Simulation summary

crystal	case	theory	remark	result
Ru(0001) with no preadsorbed species	band of the antisymmetric Si-C stretch of CH3 bonded to Ru and Si (one mode per cell) at the reacting site before the step Cl* + SiMe3* → SiMe3Cl (earlier: SiMe3Cl dissociates at its bond to Cl), computational cell 1.0 nm² in area	r2SCAN+rVV10	-	d$_{avg}$ of the bonds involved in the stretching mode 1.921 angstrom; longitudinal interatomic force constant (Cartesian IFC) of the bond 9.5 eV/Å²; contrib. of named motion to band 72 %
amorphous SiO2 with 4.1 OH per nm²	band of the O-H stretch of hydrogen-bonded OH bonded to Si (one mode per cell) at the reacting site after the step O-H* + O-SiCl3* → (O)2SiCl2* + HCl (earlier: SiCl4 binds at O-H and loses Cl as HCl), 1.5 nm² cell	r2SCAN+rVV10	one small patch, and a learned potential made the glass; the product may have lower forms	d$_{avg}$ of the bonds involved in the stretching mode 0.966 angstrom; longitudinal interatomic force constant (Cartesian IFC) of the bond 46.7 eV/Å²; HB length (H...O) 1.87 angstrom
gas-phase reaction WOCl2 → WOCl + Cl	-	optB88-vdW//PBE0-D3(BJ)	a ground state's spin is unsure	heat of reaction, ΔH, at 298 K 454.2 kJ mol⁻¹
a free-standing (11-20) film of 11 cation layers cut from wurtzite (P63mc) ZnO	bare	r2SCAN+rVV10	not checked against measurements	polar displacement at the film centre normalised to bulk, projected on the bulk polarisation direction 100 %; mid-film cation–anion polar displacement (in-plane magnitude) 0.624 angstrom; magnitude of the cation off-centring relative to the anions, perpendicular to the surface, at the centre of the film 0.000 angstrom
diamond cubic elemental silicon	complex of a Si vacancy and a H interstitial (V$_{Si}$–H$_{i}$), charge -1, spin 1, about C3v symmetry, nucleus: Si with 4 Si at 2.36 to 2.37 Å, 3.98 Å from the atom with the most spin, mean of 6 alike	HSE06	the ground state is unsure; the isotropic part lacks core polarization	eigenvalue of A(²⁹Si) closest to zero -10.6 MHz; ²⁹Si principal hyperfine coupling constant (intermediate in magnitude) -11.0 MHz; ²⁹Si principal hyperfine coupling constant of largest magnitude -16.8 MHz
gaseous SiH	name: silylidyne radical	CCSD(T)//ωB97X-D3(BJ)	not checked against measurements	first vertical ionization energy 7.91 eV; vertical electron affinity EA_v 1.23 eV; VDE (anion) 1.24 eV
gas-phase dissociative ionization e⁻ + ScCl2(SMe) → ScCl(SMe) + Cl⁺ + 2 e⁻	-	r2SCAN-D4//ωB97X-D3(BJ)	not checked against measurements	0 K thermochemical limit for the reaction 18.43 eV
a-Al$_{2}$O$_{3}$ with an OH site density of 7.2 sites/nm²	reaction [C2H5O]* + MoO2Cl2 → Cl* + [C2H5O]MoO2Cl at a full inhibitor layer of ethanol (bound by EtOH + OH* → C2H5O* + H2O; 5.4 per nm²), 1.11 nm² of surface per supercell	HSE06-D3(BJ)//r2SCAN+rVV10	not checked against measurements; one patch of a glass that a learned potential made; the separated products may be too high; the slab has a lower form	energy of the separated products relative to the separated reactants -0.10 eV